crystal & space group & method & remark & enthalpy of mixing ΔH$_{mix}$ from the I-42m end members Hg$_{2}$GeTe$_{4}$ and Cd$_{2}$GeTe$_{4}$ [meV atom⁻¹] \\
\hline
monoclinic CdHgGeTe$_{4}$ & C2 & PET-MAD-S 1.6 (machine-learned potential) & - & 0.473 \\
monoclinic Cd$_{3}$HgGe$_{2}$Te$_{8}$ & C2 & AM05 & doubtful: it includes the strain energy of another functional's geometry & 0.042 \\